Calculated properties

ReSTe (Pm)
functional: rev-vdW-DF2
N(E) within ~0.4 eV of EF: 0.344 states/eV per atom

Ca3WO6 (P21/c), under biaxial strain of +1.6% in the (001) plane
functional: DFT-PBE
average electron effective mass: 1.12 mₑ

ordered Si0.5Ge0.5 (P-3m1)
functional: DFT (LDA)
lowest optical phonon frequency at Γ (imaginary shown as negative): 72.67 cm^-1

Mg2SnSe3 (P-3m1)
functional: DFT-PBE
remark: without LO-TO splitting
highest Γ-point phonon frequency: 287 cm^-1

WTi3O8 (C2/m), under biaxial strain of +2.25% in the (010) plane
functional: DFT (LDA)
magnetic moment: 0.0 μB per atom

ordered ZnAl1.5In0.5Se4 (C2)
functional: PET-MAD-S 1.6 (machine-learned potential)
enthalpy of formation: -0.9 eV atom⁻¹

SnSi2O6 (C222)
functional: optB88-vdW
remark: doubtful
mh* (harmonic average over directions): 1.794 mₑ

PtPdGeSi (Pmc21)
functional: MACE-MPA-0 (machine-learned potential)
V/N: 16 Å3/atom